Calculated properties

[DFT-PBEsol] α-cristobalite SiO₂(101) surface with 4.9 single silanol groups per nm², band of the Si-O stretch of OH bonded to Si (mixed with the bend of OH bonded to Si; motion of the slab's own bonds; 3 modes per cell) at the reacting site before the step O-H* + SiMe2(NMe2)2 → O-SiMe2(NMe2)* + HNMe2, cell area 1.6 nm² (remark: such values missed their lab check in r2SCAN+rVV10): intensity-weighted average harmonic wavenumber = 893 cm⁻¹
[DFT-PBEsol] H-saturated Si(100)-2×1 (two H per dimer, one on each Si), band of the Si-N stretch of N bonded to two C and Si (mixed with the motion of the slab's own bonds; one mode per cell) at the reacting site after the step Si-H* + Hf(NEtMe)4 → Si-NEtMe* + HfH(NEtMe)3, cell area 1.2 nm² (remark: the product may have lower forms): harmonic frequency ω = 668 cm⁻¹